r2SCAN on HSE06 geometries predicts that the V(O)-V(O) associate in hafnon (HfSiO₄) (charge -1, spin 1/2, about C1 symmetry, nucleus: Si with 3 O at 1.69 to 1.70 Å, 3.02 Å from the atom with the most spin) (remark: this charge is never the stable one; the isotropic part lacks core polarization) has an A_iso(²⁹Si) of 76.8 MHz and an anisotropic ²⁹Si hyperfine constant b (A∥ = a + 2b) of -5.99 MHz.